rev-vdW-DF2 gives an ordered monolayer of C6H6O (R-OH → RO* + H*, R = phenyl, H* on a surface anion) on uncoated Cu2O(111) substrate (surface density 3.23 molecules per nm², 1 in each cell) (remark: this kind of calculation missed its lab check; such changes were mostly too negative; a non-stoichiometric surface may be more stable; includes a rearrangement of the surface) a change in work function after coating, taken as the vacuum-level step with band bending neglected of -0.21 eV. rev-vdW-DF2 gives an ordered monolayer of the phosphonic acid C6H6F9O3P (R-PO(OH)2 → RPO3H* + H*, R = 1H,1H,2H,2H-perfluorohexyl, H* on a surface anion) on bare m-HfO2(-111) surface (surface density 2.29 molecules per nm², 1 in each cell) (remark: this kind of calculation missed its lab check; such changes were mostly too negative; protons moved, so the layer isn't quite the equation's product) a change in work function after coating, taken as the vacuum-level step with band bending neglected of -0.01 eV. rev-vdW-DF2 predicts that an ordered monolayer of the thiol C11H24S (R-SH → RS* + H*, R = undecyl, H* on a surface anion) on bare α-Al2O3(0001) (2.56 molecules per nm², 1 per cell) (remark: this kind of calculation missed its lab check; such changes were mostly too negative) has a change in work function after coating, taken as the vacuum-level step with band bending neglected of 0.21 eV. BEEF-vdW on rev-vdW-DF2 geometries predicts that an ordered monolayer of the amine C18H39N (R-NH2 → RNH2*, R = octadecyl) on bare Cu(100) surface (surface density 3.94 molecules per nm², 1 in each cell) (remark: this kind of calculation missed its lab check; such changes were mostly too negative) has a work function change upon coating of -2.36 eV.